Calculated properties

Within r²SCAN+rVV10 with HSE06 band edges, Pnma SrGd2O4(001) on Fm-3m KCl(100) (remark: 4f levels left out) is found to have a valence band offset of SrGd₂O₄ with respect to KCl of 1.50 eV and a conduction band offset of SrGd₂O₄ with respect to KCl of -0.00889 eV.
Within r²SCAN with HSE06 band edges, Cd₃Ru deposited on amorphous ZrO₂ (remark: a learned potential made the glass; doubtful) is found to have a Schottky barrier height for holes of 4.08 eV.